Simulation summary

LaCo2GeB in #107 by r2SCAN meta-GGA (remark: metallic, and in good metals electrons carry most of the heat) => electronic thermal conductivity by Wiedemann Franz at 300 K 21 W/(m K), bulk over shear modulus 1.73, longitudinal sound speed 5.39 km/s, transverse sound speed 3.08 km/s, mean sound speed 3.42 km/s, Debye temperature 410 K, minimum lattice thermal conductivity 1.0 W/(m K)
Tl6TeS2 in #157 by r2SCAN+rVV10 => mean Bader charge (Tl) 0.44 e, mean Bader charge (Te) -0.74 e, mean Bader charge (S) -0.97 e
KGd(SO4)2 in P-1 by r2SCAN meta-GGA => theoretical least direct gap 4.50 eV
C15H12Br2O in Cc by r2SCAN+rVV10 => hole mass (at 11° from the normal to the bc plane) 8.9 m_e, hole mass (along b) 11 m_e
Ag2GeTe4 in #121 by r2SCAN+rVV10 => interband ε2 (3 eV) 5.1, interband ε2 (5 eV) 9.5
Zr2Si in #62 by r2SCAN meta-GGA => electrons per atom (filled shells, Zr 4d) 3.1, band centre from the Fermi level (filled shells, Zr 4d) -1.58 eV, electrons per atom (filled shells, Si 3p) 3.1, band centre from the Fermi level (filled shells, Si 3p) -2.61 eV
Pd8Ge2S in #12 by r2SCAN meta-GGA => colour CIELAB (L*) 77, colour CIELAB (a*) 1, colour CIELAB (b*) 4, colour CIELAB (C*) 4
C11H8Br2N4 in #9 by r2SCAN+rVV10 => electron density of states mass 7.4 m_e, effective density of conduction states at 300 K 5e+20 per cm³, distance to the next conduction band 0.00 eV, hole mass 6.1 m_e, hole density of states mass 5.8 m_e, effective density of valence states at 300 K 3.5e+20 per cm³